Computed values

crystal  system  functional  remark  lower limit of log10 of the uptake-rate ratio Ru(0001)/Ta₂O₅ at 150 °C  upper limit of log10 of the uptake rate on Ru(0001) over that on Ta₂O₅ at 150 °C
clean ruthenium (0001) versus OH-terminated amorphous Ta₂O₅ (4.7 OH/nm²)  initial uptake of bis(ethylcyclopentadienyl)ruthenium after the inhibitor trimethoxy(propyl)silane (100 Pa; a layer with a one-molecule gap in each cell wherever it stays), under 10 Pa of precursor  transition-state theory on rev-vdW-DF2//r²SCAN+rVV10 (no better than guessing on published processes)  this method missed its lab check on sticking probabilities; first steps on ideal surfaces, not a film's selectivity; one patch of a glass that a learned potential made; the limits are for a further step that takes 1 s or no time; the slab has a lower form; this approach missed its lab check on selectivity; uptake on Ta2O5 is rough  6.5  16.7